Simulation summary

At the hybrid DFT (HSE06) level, the Ag_{Si} defect in alpha-quartz SiO2 (P3_221) (charge +1, spin 1, about C1 symmetry, nucleus: Ag with 4 O at 1.89 to 2.23 Å, part of the defect, 2.23 Å from the atom with the most spin) (remark: a lower, rearranged state exists; may be spin-contaminated) shows a net unpaired spin inside the atomic Voronoi polyhedron of 0.032 electrons, a s-orbital spin population in the atom's PAW sphere of -0.004 electrons, a p-orbital spin population in the atom's PAW sphere of -0.002 electrons and an integrated d spin density inside the atomic PAW sphere of 0.043 electrons.

According to r2SCAN ΔSCF on HSE06 geometries, an O atom (bonded to 2 Si at 1.61 to 1.62 Å with an angle of 142°; 4.8 Å from the defect's centre; 1.1 Å into the amorphous SiO2 from the Si0.75Ge0.25/SiO2 interface at the channel's upper face) at a Si vacancy with added 3 H (charge +1; 2.9 Å into the Si0.75Ge0.25 from the Si0.75Ge0.25/SiO2 interface at the channel's upper face) in a stack of HfO2/SiO2 on Si0.75Ge0.25(001) strained to Si (remark: atoms' shifts narrowly missed their lab check; one small model of the interface; the alloy is an ordered stand-in) has an O 1s core-electron binding energy (CEBE) minus its mean inside the amorphous SiO2 on the channel's top face without the defect of -0.48 eV.

At the DFT (r2SCAN) level, an In atom (bonded to 4 O; to 5 O without the defect; 2.41 Å from the defect) at an O vacancy (charge +2; the missing O was bonded to 3 In; nearest metals In at 2.1 Å, In at 2.2 Å, In at 2.4 Å, Ga at 3.2 Å and In at 3.3 Å) in InGaZnO4 in the amorphous phase (remark: not checked against measurements; a learned potential made the glass; without the cell's charged background, about 0.2 eV higher per unit of positive charge; with the core hole its sign may differ) shows an initial-state ΔBE(In 1s) vs. the In mean in the defect-free film of 0.53 eV and an initial-state In 1s core-level binding energy shift relative to the same atom in the defect-free structure of 0.76 eV.

At the r2SCAN+rVV10 level, a parallel-plate capacitor of wurtzite-type Ga0.67Sc0.33N(0001) with both Ta(110) plates grounded (8 cation planes thick, ordered alloy with zigzag chains of the rarer cation, bcc Ta strained to fit the film, single domain, planes counted from the interface that the polarization points away from) (remark: not checked against measurements; the electrode is strained by up to 6.4%; an interface reacted) shows an average cation Bader charge in cation layer 7 of 1.44 e and an average cation Bader charge in cation layer 8 of 0.63 e.

According to hybrid DFT (HSE06), a germanium-on-silicon substitution next to a vanadium-on-silicon substitution in 4H-SiC (4H polytype, charge 0, spin 1/2, on the hexagonal site of Si and the quasi-cubic site of Si, about Cs symmetry, nucleus: V with 4 C at 1.95 to 1.98 Å, part of the defect and with the most spin) (remark: not checked against measurements) has a ⁵¹V nuclear quadrupole coupling constant (NQCC) of -6.65 MHz and a quadrupole asymmetry parameter of 0.37.

According to HISS, an O dangling bond (backed by one Si) with added F near the interface of SiO2 on Si(001) (model 3) (5.4 Å into the a-SiO2 from interface 1) (remark: one site in one model; the site was built around H, so may be tight; a lower structure may be missing; the passivant doesn't stay bonded at the defect; the defect moves or rebonds away from this site; not checked against measurements) has a binding energy of F relative to a free F atom (positive if bound), charge state -1 before and after binding of 2.35 eV, a fluorine binding energy referenced to the free atom for a Fermi level at the silicon valence band edge (positive when bound) of 2.17 eV, a F detachment energy to a free atom (electron chemical potential at Si midgap, positive if bound) of 2.35 eV and a binding energy relative to an isolated F atom with the Fermi level at the Si conduction band minimum (positive = bound) of 2.35 eV.

According to DFT (r2SCAN), an In atom (bonded to 5 O; 2.52 Å from the defect) at an O vacancy with one H 3.2 Å away (charge -1; as H on metal; the missing O was bonded to 1 In, 1 Ga and 2 Zn; the metals nearest to the vacant site are Ga at 1.5 Å, In at 1.9 Å, Zn at 2.2 Å, In at 3.0 Å and In at 3.6 Å) in amorphous In-Ga-Zn oxide (In:Ga:Zn = 2:1:2) (remark: not checked against measurements; a learned potential made the glass; metals trap two of the electrons, and in HSE06 such forms are almost never as stable as charge +1; without the cell's charged background, about 0.2 eV higher per unit of positive charge; with the core hole its sign may differ) has an initial-state ΔBE(In 1s) vs. the In mean in the defect-free film of 0.29 eV and an initial-state In 1s core-level binding energy shift relative to the same atom in the defect-free structure of 0.08 eV.

At the r2SCAN + T-matrix and Boltzmann transport level, Sr on Si's site in beta-Si3N4 (P63/m) (charge -2, Sr relaxed off the site, like an interstitial beside a vacancy, no free-carrier scattering, 1e20 defects/cm³, averaged over directions) (remark: this method missed its lab check on dopants that give free carriers; this method makes the pure crystal's conductivity far too high) shows a lattice thermal conductivity κL at room temperature in the mass-only approximation for defect scattering of 106 W/m-K.